When a Si dangling bond (backed by three Si) near the interface of Al2O3 on Si(001) (0.5 Å into the Si from interface 2, the lower (001) face of Si against Al2O3, total charge 0, reaction: Si-H + H′2 → Si-H′ + HH′) is calculated with r2SCAN+rVV10 (remark: one path at one site in one model; the same calculation in HSE06 missed its lab check), the activation energy of the forward reaction is 2.57 eV, the reverse reaction barrier is 2.46 eV and the reaction energy (negative = exothermic) is 0.11 eV. When C on Ga's site at the As core of the Lomer edge dislocation in GaAs [F-43m] (Burgers vector 1/2⟨110⟩, line along ⟨110⟩, glide plane (001), core structure: 5/7 ring, one defect per 16.0 Å of line) is calculated with r²SCAN (remark: the crystal between the cell's cores is strongly sheared), the shortest interatomic distance to C at the core in charge state +1 is 2.05 Å, the net atomic charge of C at the dislocation core from Löwdin population analysis, charge state +1 is -0.48 e, the lowest-energy site to core center distance (q = +1) is 5.6 Å and the excess Voronoi volume, in the undecorated dislocation core, of the lowest-energy site for defect charge +1 is -8.6 %. When the reaction O-H* + Pt(acac)2 → O-Pt(acac)* + Hacac (first ligand exchange) on hydroxylated α-Al2O3(0001), with 15.3 bridging OH per nm² (1.37 nm² cell) is calculated with r2SCAN+rVV10, the post-step minus pre-step surface dipole moment per cell (outward positive, any released gas excluded) is 0.19 e Å. When Mg at the Sc position neighboring H in an interstitial position in cubic Sc2O3 [Ia-3, cubic] (charge 0, C1 symmetry) is calculated with HSE06 at r2SCAN's lattice, the H-O bond distance at the defect site is 1.005 Å, the H···A distance (A = nearest acceptor faced by the defect H, here O) is 1.607 Å and the Mg-H bond distance at the defect site is 2.030 Å. We ran r2SCAN on HSE06 geometries on Cr on Zr's site in monoclinic ZrO2 [P21/c] (charge 0, spin 1, about C1 symmetry, nucleus: O with 3 Zr at 2.06 to 2.15 Å, 2.8 Å from the atom with the most spin) (remark: in a test radical the isotropic part was over 25% off the all-electron value) and found that its ¹⁷O Fermi contact term is -2.85 MHz and its ¹⁷O dipolar hyperfine coupling T (A∥ = a_iso + 2T) is -1.14 MHz. We ran HSE06 on F on O's site next to Zn on Ga's site in β-Ga2O3 [C2/m] (charge +1, spin 1/2, on the Ga site with 4 O at a mean 1.84 Å and the O site with 3 Ga at a mean 1.91 Å, about C1 symmetry, nucleus: Ga with 4 O at 1.82 to 1.88 Å, 3.21 Å from the atom with the most spin) (remark: the isotropic part lacks core polarization) and found that its smallest-magnitude principal value of the ⁶⁹Ga hyperfine tensor is -28.7 MHz, its ⁶⁹Ga A-tensor eigenvalue of intermediate magnitude is -30.2 MHz and its ⁶⁹Ga A-tensor eigenvalue of largest magnitude is -30.7 MHz. When cubic CuBe [Pm-3m, cubic] (in tension along [111], other stresses relaxed) is calculated with r²SCAN, the small-strain Young's modulus is 322 GPa. We ran RPBE on Hf segregant at the Ti-terminated Mo(110)/TiN(111) coincidence interface (one solute atom per 0.98 nm², matched at 14:13 surface cells, rotated by 0.8°, TiN strained by 0.2% and -2.7%) (remark: the same calculation in r2SCAN missed its lab check; an idealized interface, with no sites tried inside the TiN) and found that its Rice-Wang change in cleavage work per impurity atom (negative when embrittling), impurity left on the TiN side of the cleaved interface is 1.31 eV.